Simulation summary

r²SCAN run on Sr2IrSnO6 (#123) finished: density of states within about 0.2 eV of the Fermi level = 0.219 states/eV per atom, spin polarisation near the Fermi level = -68.71 %, largest spin moment on one atom = 0.650 μB